Simulation summary

Task: estimate the ωB97X-D3(BJ) result for gas-phase CH4 activation by MoBr4 through oxidative addition to yield MoH(CH3)Br4.
Answer: Hirshfeld atomic charge on molybdenum in reactant 1 0.49 e, second reactant's reacting C–H bond length 1.10 Å, Mayer bond order (MBO) of the reactive C–H bond in the second reactant 1.00 and charge on the carbon centre in the second reactant by Hirshfeld partitioning -0.17 e

Task: estimate the ωB97X-D3(BJ) result for gas-phase GeH4 activation by Mo(CO)5 through oxidative addition to yield MoH(GeH3)(CO)5.
Answer: Hirshfeld atomic charge on molybdenum in reactant 1 0.27 e, second reactant's reacting Ge–H bond length 1.53 Å, Mayer bond order (MBO) of the reactive Ge–H bond in the second reactant 0.96 and charge on the germanium centre in the second reactant by Hirshfeld partitioning 0.24 e